When Mo2S8TaW in Cm, no. 8 is calculated with MS1, the density of states within about 0.4 eV of the Fermi level is 0.250 states/eV per atom.
We ran HSE06 on ordered MgSn0.75Ge0.25As2 in P1, no. 1 (under uniaxial strain of -1% in the [001] direction) and found that its calculated smallest direct gap is 1.435 eV, its energy relative to the unstrained cell is 0.222 meV/atom and its uniaxial stress, positive in tension is -0.703 GPa.
We ran BEEF-vdW on Mg2PtSr in Cmcm, no. 63 and found that its energy of formation is -0.61 eV per atom.
We ran LMBJ on F4Rb2V in I4/mmm, no. 139 (all spins aligned parallel) and found that its net moment is 0.43 μB per atom.
We ran HSE06 on BrF2Na in R-3m, no. 166 ((0001)-plane biaxial strain: -3.6%) and found that its lattice constant a is 3.651 Å, its lattice constant c is 18.21 Å, its density is 3.338 g/cm³, its mean distance to the nearest neighbour is 2.073 Å, its shortest distance from Na to its first shell of neighbours is 2.359 Å and its longest distance from Na to its first shell of neighbours is 2.359 Å.
We ran PET-OMat-S (machine-learned potential) on Mn4NbSc in P4/mmm, no. 123 (remark: without LO-TO splitting) and found that its top optical phonon is 290 cm⁻¹.
We ran HSE06 on ordered Sn0.25Si0.75S2 in C2, no. 5 (fixed SnSi3Se8 cell) and found that its calculated smallest direct gap is 3.468 eV.
When NbScTa in P3m1, no. 156 is calculated with MACE-MPA-0 (machine-learned potential), the energy of formation is 0.12 eV per atom.